Simulation summary

crystal; system; method; remark; polymorph energy of the bulk from which the slab was cut, measured from the monoclinic (P21/c) bulk [meV per cation]
a free-standing (011) film of 8 cation layers cut from polar orthorhombic (Pca21) HfO2; polar axis c, with 1 × (O replaced by 2 Cl) on each face per 37 Å² cell; one-shot HSE06 on r2SCAN+rVV10 orbitals and geometries; not checked against measurements; 71.9
free-standing ZrO2 slab (parent phase: non-polar orthorhombic Pbcn, orientation: (101), cation layers: 3); indices in the a, b, c = 5.0, 5.6, 5.2 Å setting, adsorbate-free; HSE06 on r2SCAN+rVV10 geometries; not checked against measurements; 112.1
a free-standing (110) film of 6 cation layers cut from tetragonal (P42/nmc) Hf0.5Zr0.5O2; indexed on a 3.6 × 3.6 × 5.2 Å cell, Hf and Zr in alternate planes, with 1 H2O taken up on each face per 26 Å² cell; r2SCAN on r2SCAN+rVV10 geometries; not checked against measurements; 114.1